{"formula": "monoclinic Se4SnV", "sg": "C2/m", "xc": "PBE+D3(BJ)", "lattice parameter a [Å]": 12.90, "unit cell dimension b [Å]": 3.563, "lattice parameter c [Å]": 6.673, "D_calc [g/cm³]": 6.027, "mean NN distance [Å]": 2.541, "β angle of the conventional unit cell [°]": 119.3}
{"formula": "cubic calcium dichloride (CaCl2)", "sg": "Fm-3m", "case": "Te on the Cl site, on 1 of 32 sublattice sites", "xc": "r²SCAN", "lattice parameter a [Å]": 6.746, "⟨d_NN⟩ (dopant site, 4-fold coordination) [Å]": 3.151, "ΔV/V (per-atom volumes) [%]": 1.974}
{"formula": "InGaZnO4", "sg": "R3m", "case": "Ge substituting for Ga, 1 in 4", "xc": "PBEsol", "lattice parameter a [Å]": 3.337, "lattice parameter c [Å]": 25.80, "⟨d_NN⟩ (dopant site, 5-fold coordination) [Å]": 1.881, "ΔV/V (per-atom volumes) [%]": 1.181}
{"formula": "willemite-II trisilicon tetranitride", "case": "C on the N site, on 1 of 16 sublattice sites", "xc": "PBEsol", "lattice parameter a [Å]": 6.483, "⟨d_NN⟩ (dopant site, 3-fold coordination) [Å]": 1.823, "ΔV/V (per-atom volumes) [%]": 1.198}
{"formula": "InGaPSb", "sg": "Cm", "xc": "PBEsol", "lattice parameter a [Å]": 14.05, "unit cell dimension b [Å]": 4.231, "lattice parameter c [Å]": 7.328, "D_calc [g/cm³]": 5.224, "mean NN distance [Å]": 2.485, "β angle of the conventional unit cell [°]": 100.1}
{"formula": "hexagonal MoS2Te2W", "sg": "P-6m2", "case": "at a (0001) biaxial strain of -1.6%, indices referred to the ordered structure's axes", "xc": "rVV10", "lattice parameter a [Å]": 3.344, "lattice parameter c [Å]": 13.43}
{"formula": "HfMoN2", "sg": "P-6m2", "xc": "PBEsol", "lattice parameter a [Å]": 3.610, "lattice parameter c [Å]": 4.384}
{"formula": "tetragonal CaLiMg2", "sg": "P4/mmm", "xc": "PBE", "lattice parameter a [Å]": 3.614, "lattice parameter c [Å]": 7.909}
{"formula": "cubic Co7Fe9", "sg": "Pm-3m", "case": "Pt on the Fe site (next to 8 Fe), on 1 of 18 sublattice sites", "xc": "PBEsol", "lattice parameter a [Å]": 5.630, "⟨d_NN⟩ (dopant site, 8-fold coordination) [Å]": 2.522, "ΔV/V (per-atom volumes) [%]": 1.601}
{"formula": "monoclinic Mo2Se3Te5W2", "sg": "Pm", "case": "Sb on the Te site (site 3 of 5), x_Sb = 20%", "xc": "r2SCAN+D3(BJ)", "lattice parameter a [Å]": 6.166, "unit cell dimension b [Å]": 3.388, "lattice parameter c [Å]": 13.55, "⟨d_NN⟩ (dopant site, 3-fold coordination) [Å]": 2.742, "ΔV/V (per-atom volumes) [%]": -1.760}
{"formula": "rock-salt niobium(IV) carbide", "sg": "Fm-3m", "case": "Sn on the Nb site, on 1 of 16 sublattice sites", "xc": "PBEsol", "lattice parameter a [Å]": 4.466, "⟨d_NN⟩ (dopant site, 6-fold coordination) [Å]": 2.256, "ΔV/V (per-atom volumes) [%]": 1.220}
{"formula": "rhombohedral Li2NbO6Sb", "sg": "R-3", "xc": "PBEsol", "lattice parameter a [Å]": 5.151, "lattice parameter c [Å]": 13.75, "D_calc [g/cm³]": 5.115, "mean NN distance [Å]": 1.969, "minimum distance between any two atoms [Å]": 1.965}